Calculated properties

crystal; symmetry; functional; largest atomic moment [μB]; magnetisation [T]; lead of parallel spins over the best other order [meV per magnetic atom]
CoO6Te2Zn; P2_1; r2SCAN+U; 2.55; 0.00; -5.4